Relaxed structures from a DFT study of O on P's site in InAlP2 (P-4m2)

They can include metastable forms and reference structures, such as a clean host or a free molecule. Learned potentials proposed many of the starting structures, and made any amorphous part.

A periodic cell (Al12In12OP23, charge +1), relaxed in r2SCAN with forces of up to 0.30 eV/Å left:
48
Lattice="-4.0164 -8.0328 -5.6938 4.0164 -8.0328 5.6938 -8.0328 4.0164 5.6938" pbc="T T T"
O -4.012 -6.023 -3.818
Al -2.356 -6.031 -2.965
Al -5.661 -6.026 -2.947
P -5.967 -8.003 -1.603
P -2.081 -8.014 -1.612
P -5.953 -4.052 -1.59
P -2.066 -4.044 -1.606
P -2.02 -12.071 -1.534
In -0.047 -8.004 -0.058
In -4.021 -8.056 0.021
In -7.968 -4.027 -0.015
In -4.009 -3.999 0.035
P -8.034 -6.039 1.532
P -0.013 -6.021 1.539
P -3.999 -10.049 1.571
P 0.013 -10.017 1.574
P -4.024 -6.037 1.564
P -8.205 -2.027 1.551
P -4.074 -2 1.576
P -0.025 -2.028 1.565
Al -6.022 -10.034 2.827
Al -10.031 -6.026 2.84
Al -6.042 -6.029 2.849
Al -6.134 -2.014 2.832
Al -1.999 -10.047 2.883
Al -2.019 -6.028 2.857
Al -2.05 -2.005 2.866
P -5.981 -12.024 4.145
P -6.049 -4.019 4.13
P -2.011 -4.019 4.146
P -6.027 0 4.114
P -6.011 -8.058 4.169
P -1.995 -8.032 4.16
P 2.014 -7.999 4.157
In -8.058 -0.025 5.629
In -3.989 0.017 5.631
In -8.002 3.9 5.643
In -3.992 -8.044 5.726
In -0.002 -8.016 5.73
In -8.029 -7.926 5.662
In -4.032 -4.015 5.683
In -0.019 -4.029 5.72
P -4 -1.988 7.212
P -3.956 -6.012 7.251
P 0.186 -6.014 7.279
Al -1.913 -6.025 8.53
Al -6.007 -1.997 8.499
Al -5.971 -6.023 8.55

A periodic cell (Al12In12OP23, charge -1), relaxed in r2SCAN with forces of up to 0.30 eV/Å left:
48
Lattice="-4.0164 -8.0328 -5.6938 4.0164 -8.0328 5.6938 -8.0328 4.0164 5.6938" pbc="T T T"
O -4.013 -6.001 -3.235
Al -2.061 -10.003 -2.899
Al -5.699 -6.013 -2.715
Al -2.321 -6.007 -2.718
P -2.02 -12.052 -1.667
P -2.016 -8.057 -1.534
P -6.012 -8.039 -1.503
P -6.024 -3.993 -1.484
P -2.024 -3.969 -1.516
In -3.948 -12.09 -0.028
In -3.998 -8.068 0.032
In -8.09 -3.979 -0.003
In -0.006 -3.879 0.003
In -4.016 -3.958 0.054
P 0.029 -10.302 1.447
P -0.029 -6.029 1.447
P -3.95 -10.084 1.537
P -8.064 -6.009 1.523
P -4.017 -6.023 1.549
P -0.037 -1.75 1.463
P -8.256 -1.992 1.593
P -4.078 -1.963 1.602
Al -5.974 -10.057 2.785
Al -1.93 -10.092 2.83
Al -6.049 -6.036 2.818
Al -1.993 -6.035 2.82
Al -6.16 -1.996 2.839
Al -2.003 -1.961 2.836
P 1.984 -8.052 4.027
P -6.022 -12.051 4.073
P -6.017 -8.057 4.075
P -1.97 -8.056 4.114
P -6.037 -4.026 4.109
P -1.96 -4.012 4.101
P -6.042 0.023 4.116
In -8.064 -11.557 5.612
In -8.048 -8.543 5.616
In -4.024 -8.071 5.646
In -3.992 -4.019 5.635
In 0.053 -8.02 5.681
In -8.03 -4.148 5.689
In -4.036 0.004 5.678
P -3.943 -6.04 7.186
P -4.008 -2.02 7.202
P 0.235 -6.03 7.277
Al -6.001 -6.065 8.466
Al -1.896 -6.02 8.485
Al -6.071 -2.02 8.451

A periodic cell (Al12In12OP23, atomic moments summing to 0.5 μB), relaxed in r2SCAN with forces of up to 0.22 eV/Å left:
48
Lattice="-4.0164 -8.0328 -5.6938 4.0164 -8.0328 5.6938 -8.0328 4.0164 5.6938" pbc="T T T"
O -4.014 -6 -3.557
Al -2.031 -10.028 -2.875
Al -2.344 -6.018 -2.852
Al -5.679 -6.015 -2.839
P -2.023 -12.064 -1.598
P -5.985 -8.017 -1.558
P -2.052 -8.033 -1.575
P -2.048 -4.009 -1.565
P -5.984 -4.022 -1.538
In -4.01 -8.063 0.028
In -0.023 -8.076 -0.032
In -8.025 -4.006 -0.008
In -4.011 -3.978 0.046
P 0.019 -10.156 1.499
P -8.049 -6.026 1.531
P -0.018 -6.023 1.499
P -0.03 -1.899 1.502
P -3.979 -10.066 1.556
P -4.021 -6.031 1.558
P -8.229 -2.011 1.569
P -4.074 -1.98 1.588
Al -6.002 -10.043 2.814
Al -6.046 -6.033 2.836
Al -2.006 -6.031 2.839
Al -6.145 -2.007 2.832
Al -2.022 -1.984 2.847
Al -1.965 -10.065 2.852
P -5.994 -12.04 4.107
P -6.014 -8.056 4.126
P -1.983 -8.044 4.136
P 1.997 -8.027 4.093
P -6.044 -4.021 4.12
P -1.99 -4.013 4.124
P -6.031 0.008 4.113
In -8.027 -11.864 5.653
In -8.039 -8.245 5.676
In -4.006 -8.057 5.688
In 0.023 -8.015 5.704
In -4.014 -4.018 5.662
In 0.02 -4.044 5.694
In -8.048 0.046 5.658
In -4.008 0.014 5.652
P -3.953 -6.027 7.223
P -4.001 -2.001 7.206
P 0.209 -6.021 7.278
Al -5.991 -6.041 8.507
Al -1.906 -6.024 8.509
Al -6.033 -2.01 8.48

A periodic cell (Al12In12OP23, charge +1), relaxed in r2SCAN with forces of up to 0.22 eV/Å left:
48
Lattice="-4.0164 -8.0328 -5.6938 4.0164 -8.0328 5.6938 -8.0328 4.0164 5.6938" pbc="T T T"
O -4.024 -5.838 -3.806
Al -2.367 -5.98 -2.954
Al -5.677 -5.965 -2.939
P -5.961 -7.973 -1.623
P -2.099 -7.996 -1.624
P -5.975 -4.022 -1.559
P -2.074 -4.023 -1.58
P -2 -12.081 -1.503
In -8 -8.011 -0.074
In -0.06 -8.021 -0.061
In -4.029 -8.054 0.022
In -7.993 -4.027 0.01
In -0.013 -12.1 0.111
In -4.024 -4.001 0.055
P -8.041 -6.048 1.54
P -0.02 -6.039 1.546
P -4.01 -10.044 1.574
P -0.012 -10.039 1.56
P -4.041 -6.045 1.579
P -0.023 -2.051 1.571
P -8.22 -2.02 1.56
P -4.086 -1.993 1.582
Al -6.035 -10.029 2.828
Al -6.147 -2.02 2.838
Al -2.007 -10.032 2.888
Al -6.061 -6.055 2.872
Al -10.025 -6.034 2.861
Al -2.028 -6.019 2.861
Al -2.059 -1.989 2.862
P -5.961 -12.049 4.107
P 1.988 -8.017 4.123
P -6.061 -4.03 4.131
P -2.02 -4.003 4.143
P -6.032 -0.004 4.113
P -6.058 -8.082 4.209
P -2.004 -8.02 4.164
In -8.005 3.718 5.497
In -8.059 -0.052 5.638
In -4.008 -8.05 5.716
In -0.004 -8.022 5.726
In -4.041 -4.017 5.682
In -0.026 -4.02 5.71
P -3.966 -6.019 7.246
P -4.007 -1.985 7.205
P 0.189 -6.013 7.261
Al -6.001 -6.034 8.522
Al -1.905 -6.045 8.501
Al -6.01 -1.987 8.502

A periodic cell (Al12In12OP23, charge +1), relaxed in r2SCAN with forces of up to 0.37 eV/Å left:
48
Lattice="-4.0164 -8.0328 -5.6938 4.0164 -8.0328 5.6938 -8.0328 4.0164 5.6938" pbc="T T T"
O -4.023 -6.003 -3.621
Al -5.641 -6.043 -2.878
Al -2.368 -6.048 -2.886
P -2.051 -12.093 -1.557
P -2.063 -8.055 -1.58
P -5.975 -8.038 -1.566
P -2.05 -4.06 -1.562
P -5.981 -4.069 -1.538
In -4.015 -8.097 0.035
In -0.038 -8.039 -0.034
In -7.983 -4.044 0.034
In -4.011 -4.014 0.049
P -3.998 -10.087 1.587
P -0.001 -10.065 1.577
P -8.032 -6.071 1.552
P -4.012 -6.064 1.565
P -0.009 -6.065 1.563
P -8.225 -2.054 1.597
P -0.031 -2.062 1.565
P -4.08 -2.026 1.601
Al -6.029 -10.075 2.824
Al -6.022 -6.055 2.846
Al -10.039 -6.042 2.835
Al -2.009 -10.088 2.907
Al -2.019 -6.061 2.875
Al -6.141 -2.043 2.852
Al -2.055 -2.023 2.879
P -5.944 -12.079 4.12
P 1.978 -8.068 4.119
P -6.045 -4.055 4.143
P -6.028 -0.03 4.132
P -5.984 -8.089 4.154
P -1.99 -8.067 4.175
P -2.001 -4.044 4.153
In -8.006 3.668 5.468
In -8.036 -7.849 5.554
In -3.993 -0.014 5.65
In -3.987 -8.094 5.745
In 0.005 -8.051 5.749
In -4.024 -4.059 5.686
In -0.019 -4.071 5.742
In -8.051 -0.077 5.659
P -4.002 -2.029 7.215
P -3.947 -6.055 7.256
P 0.216 -6.054 7.295
Al -5.982 -6.089 8.525
Al -1.881 -6.076 8.513
Al -5.998 -2.039 8.502

A periodic cell (Al24In24OP47, charge +1), relaxed in r2SCAN with forces of up to 0.26 eV/Å left:
96
Lattice="0 8.0328 11.3876 8.0328 -12.0491 0 8.0328 12.0491 0" pbc="T T T"
In 4.021 -4.02 0.005
In 12.05 -4.021 0.005
In 4.039 0.022 0.029
In 12.033 0.022 0.027
In 4.036 3.991 0.028
In 8.036 4.007 0.006
In 12.034 3.993 0.028
P 4.015 -2.009 1.547
P 8.034 -2.027 1.539
P 12.051 -2.009 1.546
P 4.015 6.018 1.549
P 8.033 6.034 1.548
P 8.036 -6.056 1.572
P 3.844 2.006 1.586
P 8.034 2.003 1.561
P 12.224 2.008 1.586
P 12.052 6.019 1.55
P 8.032 10.069 1.566
O 8.033 -10.037 1.906
Al 6.022 -2.023 2.837
Al 10.042 -2.022 2.836
Al 1.649 2.007 2.753
Al 5.952 2.007 2.827
Al 10.112 2.006 2.827
Al 14.416 2.008 2.753
Al 6.021 6.03 2.843
Al 10.043 6.03 2.843
Al 6.011 -6.047 2.86
Al 10.056 -6.046 2.863
Al 6.01 10.053 2.858
Al 10.052 10.053 2.857
P 6.028 -4.03 4.135
P 10.044 -4.029 4.135
P 1.95 0.034 4.097
P 6.01 -0.002 4.114
P 10.058 -0.003 4.117
P 14.116 0.033 4.098
P 1.956 3.973 4.108
P 6.013 4.012 4.126
P 10.056 4.011 4.126
P 14.115 3.976 4.106
P 6.031 8.038 4.137
P 10.038 8.038 4.137
In 3.983 0.025 5.641
In 12.084 0.025 5.645
In 8.036 -4.021 5.682
In 8.033 0.013 5.653
In 0.002 4.033 5.724
In 3.988 3.986 5.66
In 8.034 4.005 5.673
In 12.082 3.986 5.657
In 4.021 8.03 5.688
In 8.034 8.029 5.696
In 12.05 8.031 5.687
In 8.033 12.023 5.718
P 8.035 -1.996 7.212
P 4.011 1.995 7.241
P 8.034 1.998 7.235
P 12.058 1.998 7.24
P 4.007 6.01 7.223
P 8.035 6.01 7.234
P 12.061 6.008 7.22
P 4.03 10.058 7.212
P 12.038 10.06 7.21
P 8.032 -6.008 7.261
P 8.033 10.024 7.261
P 8.034 14.051 7.252
Al 6.022 -1.998 8.492
Al 10.044 -1.999 8.493
Al 6.027 2.007 8.53
Al 10.039 2.006 8.528
Al 2.011 6.019 8.538
Al 6.019 6.013 8.528
Al 10.048 6.012 8.528
Al 14.053 6.019 8.538
Al 6.018 10.034 8.544
Al 10.047 10.034 8.542
Al 6.027 14.05 8.548
Al 10.039 14.05 8.549
P 6.005 -0.029 9.843
P 10.067 -0.03 9.841
P 2.016 4.019 9.838
P 6.023 4.005 9.83
P 10.049 4.004 9.829
P 14.054 4.019 9.837
P 6.019 8.023 9.834
P 10.053 8.023 9.833
P 2.042 8.066 9.835
P 14.031 8.068 9.833
P 6.022 12.039 9.845
P 10.048 12.039 9.843
In 8.036 0.108 11.311
In 8.036 19.962 11.291
In 8.037 4.006 11.37
In 8.036 8.033 11.381
In 8.034 16.068 11.377

A periodic cell (Al24In24OP47, charge -1), relaxed in r2SCAN with forces of up to 0.13 eV/Å left:
96
Lattice="0 8.0328 11.3876 8.0328 -12.0491 0 8.0328 12.0491 0" pbc="T T T"
In 8.04 -4.175 0.026
In 4.026 -4.018 0.009
In 12.05 -4.016 0.009
In 3.984 0.042 0.03
In 8.041 -0.021 0.021
In 12.097 0.039 0.028
In 3.98 3.978 0.015
In 8.039 4.028 0.004
In 12.102 3.978 0.015
In 8.036 8.191 0.018
P 8.041 -6.305 1.466
P 8.039 -2.084 1.526
P 4.009 6.01 1.545
P 12.071 6.009 1.55
P 8.039 6.09 1.513
P 8.035 10.316 1.463
P 4.006 -2 1.55
P 12.067 -2 1.551
P 3.824 2.015 1.634
P 8.041 2.01 1.565
P 12.254 2.012 1.632
O 8.033 -10.025 2.505
Al 6.072 -6.074 2.823
Al 10.009 -6.077 2.822
Al 6.026 -2.027 2.827
Al 10.046 -2.027 2.83
Al 5.952 2.008 2.822
Al 10.125 2.006 2.824
Al 6.032 6.036 2.82
Al 10.044 6.037 2.821
Al 6.067 10.089 2.821
Al 10.003 10.089 2.819
Al 1.691 2.012 2.997
Al 14.379 2.014 3.001
P 6.044 -4.043 4.11
P 10.035 -4.046 4.11
P 6.023 -0.006 4.115
P 10.056 -0.007 4.12
P 6.028 4.021 4.117
P 10.051 4.021 4.117
P 6.055 8.052 4.1
P 10.023 8.053 4.102
P 2 -0.017 4.193
P 14.074 -0.02 4.197
P 2.007 4.034 4.206
P 14.067 4.041 4.207
In 4.034 8.021 5.645
In 12.044 8.021 5.646
In 8.039 -4.012 5.686
In 4.028 0.007 5.691
In 8.038 0.007 5.669
In 12.048 0.007 5.699
In 4.041 4.017 5.705
In 8.04 4.013 5.673
In 12.038 4.022 5.702
In 8.038 8.025 5.688
In 8.037 12.008 5.752
In 8.037 16.1 5.756
P 8.039 -1.999 7.226
P 8.04 2.011 7.23
P 4.038 6.037 7.24
P 8.038 6.019 7.245
P 12.038 6.037 7.241
P 4.041 10.022 7.206
P 12.032 10.025 7.203
P 8.039 -5.991 7.277
P 4.023 2.006 7.253
P 12.051 2.014 7.254
P 8.037 10.001 7.283
P 8.039 14.05 7.271
Al 5.993 -2.01 8.502
Al 10.08 -2.016 8.508
Al 6.035 2.002 8.543
Al 10.04 2.002 8.544
Al 2.025 6.039 8.549
Al 14.048 6.039 8.546
Al 6.033 6.032 8.561
Al 10.04 6.031 8.561
Al 6.019 10.025 8.556
Al 10.052 10.025 8.556
Al 6.027 14.052 8.565
Al 10.047 14.052 8.568
P 6.034 -0.012 9.8
P 10.047 -0.013 9.8
P 2.015 4.029 9.846
P 6.039 4.008 9.843
P 10.04 4.008 9.842
P 14.06 4.03 9.843
P 2.021 8.041 9.816
P 14.056 8.047 9.807
P 6.017 8.035 9.874
P 10.066 8.033 9.873
P 6.012 12.033 9.857
P 10.068 12.031 9.859
In 8.037 -3.494 11.35
In 8.041 -0.528 11.352

A periodic cell (Al24In24OP47, atomic moments summing to 0.5 μB), relaxed in r2SCAN with forces of up to 0.12 eV/Å left:
96
Lattice="0 8.0328 11.3876 8.0328 -12.0491 0 8.0328 12.0491 0" pbc="T T T"
In 8.034 -4.108 0.006
In 4.018 -4.017 0.008
In 12.047 -4.017 0.006
In 4.012 0.028 0.033
In 8.034 -0.014 0.006
In 12.057 0.03 0.029
In 4.014 3.989 0.026
In 8.037 4.016 0.01
In 12.058 3.988 0.027
In 8.037 8.118 0.004
P 8.033 -6.191 1.514
P 8.035 -2.059 1.538
P 8.031 6.065 1.533
P 8.032 10.207 1.503
P 4.011 -2.007 1.555
P 12.058 -2.005 1.551
P 3.834 2.011 1.604
P 8.033 2.001 1.567
P 12.233 2.01 1.604
P 4.007 6.019 1.553
P 12.055 6.019 1.553
O 8.029 -10.017 2.175
Al 6.038 -6.059 2.844
Al 10.024 -6.062 2.846
Al 6.023 -2.02 2.84
Al 10.044 -2.022 2.84
Al 5.946 2.011 2.83
Al 10.117 2.01 2.83
Al 6.023 6.032 2.837
Al 10.039 6.035 2.837
Al 6.041 10.074 2.839
Al 10.021 10.073 2.836
Al 1.669 2.014 2.866
Al 14.391 2.015 2.872
P 6.034 -4.037 4.122
P 10.034 -4.038 4.124
P 1.965 0.015 4.142
P 6.018 0 4.122
P 10.049 -0.001 4.12
P 14.096 0.014 4.149
P 6.022 4.018 4.13
P 10.05 4.019 4.126
P 6.042 8.048 4.119
P 10.031 8.05 4.12
P 1.979 3.998 4.16
P 14.095 4.007 4.161
In 8.034 -4.018 5.687
In 3.997 0.022 5.66
In 8.034 0.006 5.668
In 12.062 0.017 5.668
In 4.011 3.997 5.685
In 8.037 4.016 5.679
In 12.06 4.002 5.68
In 4.024 8.029 5.667
In 8.036 8.028 5.693
In 12.047 8.028 5.669
In 8.033 12.015 5.741
In 8.038 16.09 5.746
P 8.033 -2.004 7.228
P 8.032 2.006 7.231
P 12.048 2.002 7.248
P 4.014 6.026 7.233
P 8.033 6.022 7.246
P 12.055 6.022 7.234
P 4.039 10.042 7.21
P 12.028 10.049 7.204
P 8.035 -6.001 7.273
P 4.019 1.997 7.252
P 8.034 10.012 7.274
P 8.03 14.049 7.266
Al 6.001 -1.996 8.501
Al 10.063 -1.999 8.502
Al 6.034 2 8.545
Al 10.031 2.002 8.539
Al 6.019 6.018 8.546
Al 10.045 6.017 8.545
Al 2.013 6.035 8.553
Al 14.054 6.033 8.552
Al 6.019 10.031 8.554
Al 10.047 10.031 8.552
Al 6.02 14.054 8.56
Al 10.041 14.051 8.557
P 6.015 -0.023 9.836
P 10.06 -0.02 9.829
P 2.014 4.023 9.839
P 6.026 4.005 9.841
P 10.04 4.003 9.838
P 14.058 4.026 9.845
P 2.035 8.064 9.826
P 14.032 8.066 9.82
P 6.014 8.027 9.853
P 10.053 8.027 9.851
P 6.021 12.038 9.854
P 10.053 12.037 9.853
In 8.034 -3.78 11.345
In 8.039 -0.245 11.373

A periodic cell (Al24In24OP47, charge +1), relaxed in r2SCAN with forces of up to 0.18 eV/Å left:
96
Lattice="0 8.0328 11.3876 8.0328 -12.0491 0 8.0328 12.0491 0" pbc="T T T"
In 4.035 -4.029 0
In 12.06 -4.027 0.001
In 4.051 0.022 0.032
In 12.044 0.02 0.029
In 4.043 3.992 0.017
In 8.044 3.999 0.003
In 12.048 3.994 0.017
In 8.045 -8.081 0.082
P 4.029 -2.013 1.538
P 8.046 -2.038 1.532
P 12.06 -2.012 1.54
P 4.027 6.014 1.548
P 8.044 6.024 1.546
P 8.045 10.055 1.547
P 8.048 -6.069 1.582
P 3.855 2.013 1.582
P 8.047 1.995 1.556
P 12.233 2.013 1.58
P 12.064 6.014 1.552
O 8.043 -9.863 1.901
Al 14.42 2.057 2.75
Al 6.037 -2.022 2.832
Al 10.051 -2.022 2.833
Al 5.966 2.005 2.82
Al 10.121 2.005 2.824
Al 1.664 2.056 2.751
Al 6.032 6.031 2.842
Al 10.055 6.031 2.843
Al 6.021 10.062 2.843
Al 10.066 10.062 2.844
Al 6.025 -6.037 2.866
Al 10.067 -6.039 2.866
P 6.036 -4.022 4.138
P 10.059 -4.024 4.137
P 6.02 -0.003 4.109
P 10.071 -0.004 4.112
P 1.947 0.054 4.071
P 14.142 0.053 4.071
P 1.981 3.99 4.128
P 6.032 4.007 4.121
P 10.061 4.007 4.123
P 14.11 3.992 4.126
P 6.046 8.047 4.127
P 10.046 8.046 4.13
In 3.983 0.027 5.625
In 8.044 0.01 5.65
In 12.107 0.027 5.629
In 8.048 -4.021 5.681
In 0.012 4.028 5.723
In 4.019 3.971 5.668
In 8.045 3.995 5.678
In 12.074 3.971 5.666
In 4.039 8.033 5.684
In 8.044 8.026 5.693
In 12.056 8.033 5.685
In 8.043 12.025 5.71
P 8.047 -1.997 7.211
P 4.036 1.978 7.25
P 8.044 1.987 7.24
P 12.054 1.981 7.249
P 4.038 6.002 7.209
P 8.047 6.006 7.23
P 12.056 5.999 7.21
P 4.043 10.064 7.205
P 12.046 10.066 7.204
P 8.045 14.046 7.249
P 8.047 -6.013 7.257
P 8.044 10.025 7.253
Al 6.033 -1.992 8.489
Al 10.056 -1.992 8.491
Al 2.043 5.998 8.51
Al 6.037 6.006 8.53
Al 10.055 6.005 8.531
Al 14.05 5.998 8.51
Al 6.03 10.031 8.537
Al 10.057 10.032 8.537
Al 6.034 14.039 8.54
Al 10.054 14.039 8.542
Al 6.052 1.977 8.555
Al 10.034 1.976 8.553
P 2.031 4.01 9.827
P 6.039 3.994 9.83
P 10.058 3.992 9.829
P 14.058 4.009 9.825
P 2.085 8.044 9.794
P 6.03 8.02 9.832
P 10.065 8.02 9.83
P 14.01 8.046 9.793
P 6.034 12.033 9.841
P 10.058 12.033 9.842
P 6.055 -0.056 9.885
P 10.037 -0.055 9.885
In 8.048 19.81 11.141
In 8.05 3.978 11.375
In 8.047 8.023 11.378
In 8.044 16.042 11.362

A periodic cell (Al24In24OP47, charge +1), relaxed in r2SCAN with forces of up to 0.24 eV/Å left:
96
Lattice="0 8.0328 11.3876 8.0328 -12.0491 0 8.0328 12.0491 0" pbc="T T T"
In 4.032 -4.029 0
In 12.061 -4.027 0.001
In 4.05 0.021 0.043
In 12.045 0.019 0.04
In 4.046 3.982 0.036
In 8.043 3.995 0.005
In 12.042 3.985 0.036
P 4.025 -2.019 1.546
P 8.046 -2.028 1.543
P 12.062 -2.019 1.547
P 4.029 6.013 1.549
P 8.043 6.02 1.548
P 8.048 -6.053 1.577
P 3.842 2.004 1.6
P 8.046 1.996 1.566
P 12.243 2.004 1.596
P 12.061 6.014 1.552
P 8.043 10.052 1.562
O 8.036 -10.007 2.042
Al 6.032 -2.026 2.837
Al 10.054 -2.026 2.84
Al 1.646 2.009 2.793
Al 5.96 2 2.823
Al 10.127 2 2.828
Al 14.441 2.011 2.789
Al 6.033 6.023 2.845
Al 10.052 6.023 2.846
Al 6.019 -6.051 2.864
Al 10.073 -6.053 2.865
Al 6.019 10.05 2.858
Al 10.065 10.049 2.858
P 6.038 -4.032 4.135
P 10.055 -4.034 4.135
P 1.964 0.022 4.109
P 6.021 -0.007 4.114
P 10.069 -0.008 4.119
P 14.123 0.022 4.109
P 1.977 3.98 4.127
P 6.028 4.003 4.122
P 10.062 4.004 4.126
P 14.114 3.984 4.124
P 6.046 8.033 4.134
P 10.044 8.033 4.137
In 3.995 0.014 5.645
In 12.093 0.015 5.649
In 8.046 -4.03 5.681
In 8.043 0.012 5.652
In 0.012 4.029 5.727
In 4.009 3.981 5.662
In 8.044 4 5.674
In 12.083 3.982 5.659
In 4.035 8.025 5.683
In 8.043 8.022 5.7
In 12.058 8.026 5.684
In 8.042 12.011 5.725
P 8.045 -2.002 7.209
P 4.02 1.988 7.239
P 8.044 1.994 7.236
P 12.069 1.993 7.238
P 4.034 6.003 7.216
P 8.046 6.003 7.237
P 12.061 6.001 7.218
P 4.041 10.049 7.213
P 12.048 10.05 7.213
P 8.048 -6.013 7.265
P 8.044 10.014 7.269
P 8.045 14.044 7.252
Al 6.035 -2.006 8.485
Al 10.053 -2.006 8.486
Al 6.032 2.006 8.524
Al 10.055 2.004 8.521
Al 2.041 6.003 8.521
Al 6.034 6.011 8.533
Al 10.056 6.009 8.534
Al 14.053 6.001 8.522
Al 6.027 10.025 8.547
Al 10.058 10.026 8.548
Al 6.037 14.039 8.546
Al 10.049 14.039 8.549
P 6.001 -0.032 9.832
P 10.089 -0.031 9.832
P 2.026 4.011 9.833
P 6.036 4.001 9.831
P 10.059 3.998 9.83
P 14.062 4.008 9.832
P 2.077 8.048 9.813
P 6.027 8.018 9.842
P 10.066 8.018 9.841
P 14.018 8.049 9.81
P 6.03 12.03 9.847
P 10.059 12.03 9.848
In 8.048 19.835 11.185
In 8.043 0.177 11.256
In 8.048 4.008 11.374
In 8.047 8.03 11.385
In 8.044 16.044 11.373

A periodic cell (Al12In12OP23, charge +1), relaxed in r2SCAN with forces of up to 0.21 eV/Å left:
48
Lattice="-4.0164 -8.0328 -5.6938 4.0164 -8.0328 5.6938 -8.0328 4.0164 5.6938" pbc="T T T"
Al -5.893 -6.034 -3.123
P -5.983 -7.967 -1.645
P -5.989 -4.097 -1.639
P -2.062 -12.052 -1.519
P -2.023 -8.058 -1.502
P -2.02 -4.009 -1.496
In -7.983 -8.017 -0.042
In -4.074 -8.023 0.025
In -7.985 -4.093 -0.048
In -4.08 -4.055 0.037
In -0.124 -15.909 0.108
In -0.143 -12.2 0.124
In 0.018 -8.086 0.066
In 0.032 -3.966 0.06
O -0.562 -14.059 1.315
P -7.925 -2.043 1.5
P -4 -2.01 1.541
P -0.025 -10.13 1.613
P -4.055 -10.035 1.571
P -8.016 -6.046 1.563
P -4.07 -6.049 1.607
P -0.028 -6.025 1.563
P 0 -1.915 1.588
Al 1.989 -6.01 2.846
Al -2.053 -10.054 2.881
Al -6.05 -10.031 2.889
Al 2.007 -10.04 2.889
Al -6.068 -6.065 2.938
Al -10.013 -6.028 2.853
Al -2.041 -6.025 2.863
Al -5.969 -2.014 2.88
Al -2.015 -2.003 2.871
Al -9.584 -2.02 3.136
P -2.052 -4.014 4.147
P -2.061 -8.034 4.151
P 1.952 -8.005 4.176
P -6.037 -4.024 4.181
P -6.024 0.006 4.168
P -6.097 -11.988 4.263
P -6.121 -8.087 4.278
In -4.043 -7.995 5.728
In -0.079 -7.999 5.724
In -4.031 -4.003 5.735
In -0.071 -4.011 5.712
P -4.025 -6.007 7.296
P -0.045 -5.996 7.284
P -4.02 -1.973 7.25
Al -2.039 -5.984 8.623

A periodic cell (Al12In12OP23, charge +1), relaxed in HSE06 with forces of up to 0.15 eV/Å left:
48
Lattice="-4.0164 -8.0328 -5.6938 4.0164 -8.0328 5.6938 -8.0328 4.0164 5.6938" pbc="T T T"
O -4.013 -6.001 -3.619
Al -5.642 -6.017 -2.869
Al -2.378 -6.021 -2.887
P -2.063 -12.055 -1.577
P -5.978 -8.011 -1.565
P -2.061 -8.025 -1.578
P -2.051 -4.023 -1.572
P -5.982 -4.033 -1.544
In -8.013 -8.008 -0.053
In -4.016 -8.065 0.029
In -0.033 -7.995 -0.044
In -7.986 -4.006 0.024
In -4.011 -3.974 0.036
P -8.032 -6.034 1.537
P -4.005 -6.025 1.541
P -0.006 -6.026 1.549
P -4.002 -10.054 1.578
P -0.002 -10.026 1.556
P -8.226 -2.021 1.581
P -4.083 -1.991 1.587
P -0.038 -2.024 1.551
Al -6.037 -10.042 2.814
Al -10.045 -6.002 2.819
Al -6.013 -6.015 2.824
Al -6.142 -2.006 2.841
Al -2.008 -10.054 2.892
Al -2.018 -6.028 2.864
Al -2.06 -1.992 2.872
P -5.948 -12.046 4.115
P -5.974 -8.048 4.136
P 1.967 -8.033 4.106
P -6.043 -4.019 4.134
P -1.993 -4.014 4.149
P -6.032 0.008 4.127
P -1.991 -8.034 4.168
In -8.037 -7.759 5.491
In -8.015 3.701 5.451
In -8.057 -0.04 5.65
In -3.988 -8.061 5.738
In 0.002 -8.018 5.741
In -4.019 -4.023 5.67
In -0.014 -4.037 5.739
P -3.948 -6.018 7.238
P -4.002 -1.994 7.192
P 0.216 -6.024 7.282
Al -5.983 -6.055 8.508
Al -1.882 -6.041 8.499
Al -5.993 -2.006 8.488

A periodic cell (Al12In12OP23, net moment 1 μB), relaxed in HSE06 with forces of up to 0.28 eV/Å left:
48
Lattice="-4.0164 -8.0328 -5.6938 4.0164 -8.0328 5.6938 -8.0328 4.0164 5.6938" pbc="T T T"
O -4.015 -5.998 -3.554
Al -2.026 -10.025 -2.872
Al -2.347 -6.016 -2.852
Al -5.679 -6.015 -2.84
P -2.027 -12.066 -1.595
P -5.987 -8.015 -1.553
P -2.046 -8.028 -1.572
P -2.04 -4.014 -1.558
P -5.99 -4.024 -1.533
In -4.007 -8.066 0.026
In -0.025 -8.084 -0.03
In -8.026 -3.998 -0.003
In -4.01 -3.975 0.043
P 0.022 -10.156 1.502
P -8.046 -6.023 1.525
P -4.024 -6.029 1.548
P -0.022 -6.027 1.485
P -0.023 -1.894 1.503
P -3.974 -10.069 1.554
P -8.226 -2.011 1.575
P -4.068 -1.979 1.584
Al -6 -10.049 2.81
Al -6.046 -6.032 2.839
Al -2.008 -6.031 2.835
Al -6.139 -2.002 2.834
Al -2.018 -1.984 2.849
Al -1.961 -10.063 2.858
P -5.995 -12.043 4.112
P -6.011 -8.061 4.127
P -1.983 -8.039 4.145
P 1.989 -8.027 4.087
P -6.045 -4.019 4.125
P -1.986 -4.016 4.127
P -6.036 0.012 4.123
In -8.037 -11.886 5.634
In -8.04 -8.22 5.661
In -4.007 -8.064 5.691
In 0.025 -8.014 5.707
In -4.012 -4.016 5.66
In 0.019 -4.046 5.696
In -4.01 0.011 5.655
In -8.05 0.052 5.666
P -3.955 -6.028 7.211
P -4.004 -2.003 7.205
P 0.204 -6.022 7.276
Al -5.987 -6.048 8.508
Al -1.912 -6.026 8.505
Al -6.041 -2.009 8.476
